tetragonal nickel aluminum oxide (NiAl2O4) in I4_1/amd by PBEsol+U → DOS near EF (about ±0.4 eV) 0.427 states/eV per atom, near-EF spin polarization -100 %, maximum spin magnetic moment on a single atom 1.685 μB
BiAlO3, (100) film, about 8 Å thick (on the ordered crystal's own axes), with La for the outermost Bi by HSE06 → calculated direct gap Eg,dir 3.942 eV
AgHg2I5 in P1, neutral Hg-on-Ag antisite, 32-atom cell, from the pure elements by MS0 (remark: doubtful: it includes the strain energy of another functional's geometry) → energy of formation 0.85 eV
V3Ru2Fe2, (0001) film, about 12 Å thick (on the ordered crystal's own axes), with Ni for the outermost Fe by PBEsol → average distance from each atom to its closest neighbor 2.352 Å, thickness excluding van der Waals radii 10.22 Å, nearest-neighbor distance between a substituted site and the rest of the film 2.249 Å
trigonal molybdenum vanadium carbide (MoVC2) in P-3m1, (10-10) surface plane, 7.4 Å thick film by r2SCAN+D3(BJ)-ATM → DOS near EF (about ±0.2 eV) 0.664 states/eV per atom
Ti2TaZn in P4/mmm, (110) surface, 9.1 Å film by MACE-MPA-0 (machine-learned potential) (remark: doubtful: the cells may differ in a second way, such as a distortion that only some of them made, so their differences needn't come from the stated change) → surface energy per unit area 1.74 J/m^2
rhombohedral calcium tungsten oxide (Ca3WO6) in R-3, bromine incorporated on the oxygen sublattice (site 2 of 2), 1-in-24 replacement by LDA (remark: doubtful: it includes the strain energy of another functional's geometry) → substitutional energy 3.85 eV
NiZnGeO4 in Cmcm by PBEsol+U (remark: not the ground state) → maximum spin magnetic moment on a single atom 1.762 μB
hexagonal BCLi in P-6m2 by r²SCAN → lattice parameter a 2.738 Å, c lattice constant 3.546 Å, density ρ 2.147 g cm⁻³, average distance from each atom to its closest neighbor 1.845 Å, average distance between Li and its 18 nearest neighbours 2.496 Å
monoclinic As5In5SbZn in C2, dopants close together by LDA → calculated electronic gap between occupied and empty levels 0.000 eV
orthorhombic LaMgNO in Pmc2_1, neutral oxygen-site vacancy, supercell size: 32 atoms, reference: pure elements by PBEsol → energy of formation 5.80 eV
triclinic Al3As5In3P in P1 by PBEsol → average volume per atom 24.9 Å³ per atom
rhombohedral intermetallic Be6NiZn(11-20) surface in R-3m, 7.3 Å thick film by r²SCAN → average distance from each atom to its closest neighbor 2.194 Å, vertical distance between the film's topmost and bottommost nuclei 6.570 Å, shortest interatomic distance 2.148 Å
tetragonal intermetallic La3Sn4Bi in I4/mcm, magnesium incorporated on the tin sublattice, 1-in-16 replacement by HSE12s → DOS near EF (about ±0.4 eV) 0.469 states/eV per atom
orthorhombic strontium calcium indium nitride (SrCaInN) in Cmcm, (0 0 1) surface plane, 9.9 Å thick film by r²SCAN → average distance from each atom to its closest neighbor 2.573 Å, vertical distance between the film's topmost and bottommost nuclei 7.721 Å, shortest interatomic distance 2.376 Å
orthorhombic BiClMnS2 in Pnma, neutral chlorine-site vacancy, calculated in a cell of 40 atoms by PBEsol (remark: not the ground state) → maximum spin magnetic moment on a single atom 4.305 μB
tetragonal erbium copper silicide (ErCu2Si2) in I4/mmm by PBEsol+SOC → DOS near EF (about ±0.2 eV) 1.378 states/eV per atom, maximum spin magnetic moment on a single atom 2.397 μB, largest single-atom μ_orb (magnitude) 3.282 μB
orthorhombic ordered Sn0.625Ge0.375O in Pmm2, ultrathin sheet, number of layers: 2 by r2SCAN+rVV10 → energy of cleavage 0.56 J/m^2
tetragonal intermetallic TiWRu3Co3 in P-4m2, neutral antisite ruthenium on the titanium sublattice, calculated in a cell of 32 atoms by r²SCAN → average nearest-neighbor outward relaxation at the defect site -0.036 Å, max. displacement of host atoms 0.045 Å
MgAc2O4 in I4/mmm by r²SCAN → hole conductivity effective mass (directional harmonic mean) 1.475 mₑ
ordered Zr0.5Ti0.5I2, vanadium incorporated on the zirconium sublattice in a sheet, 1-in-6 replacement by HISS → ionization potential 4.65 eV
monoclinic potassium gold sulfide (KAuS3) in C2/c, (0 0 1) surface plane, 3.4 Å thick film by r²SCAN → calculated direct gap Eg,dir 2.680 eV
orthorhombic gadolinium palladium silicide (GdPd2Si2) in Fmmm by HSE06 → average volume per atom 17.2 Å³ per atom
In2SSe2, ultrathin sheet by PBEsol → ionization potential 6.12 eV
orthorhombic HgSTe3Zn3 in Amm2, neutral tellurium-site vacancy (next to 4 Zn), calculated in a cell of 32 atoms by GW (G₀W₀@r2SCAN) → calculated largest energy gap near the Fermi level 0.902 eV, calculated electronic gap between occupied and empty levels 0.902 eV
tetragonal Ba4C2CuNaO10 in I-42m by GW (G₀W₀@r2SCAN) → calculated largest energy gap near the Fermi level 3.492 eV, calculated electronic gap between occupied and empty levels 3.492 eV
TaW2S4Se2 in Cm, neutral S vacancy (site 2 of 4), 27-atom cell by r2SCAN+D3(BJ) → average nearest-neighbor outward relaxation at the defect site -0.046 Å, max. displacement of host atoms 0.127 Å
monoclinic GeO4Sr2 in P2_1/m by HSE06 → calculated energy gap 5.36 eV
trigonal lanthanum thallium iodide (LaTlI) in P-3m1, ultrathin sheet, 1 monolayer by G0W0+BSE (remark: doubtful) → binding energy of the lowest zero-momentum exciton 0.346 eV, photon energy of the first optically allowed exciton resonance 0.841 eV
rhombohedral F3Li2NaO3W in R3 by r²SCAN → average electron effective mass 5.71 mₑ
monoclinic intermetallic MgZnGa in C2/m by PET-MAD-S 1.6 (machine-learned potential) → average volume per atom 17.5 Å³ per atom
Au5Ag6Ga in Immm by MACE-MPA-0 (machine-learned potential) (remark: without LO-TO splitting) → highest phonon wavenumber at q = 0 (without LO–TO splitting) 136 cm^-1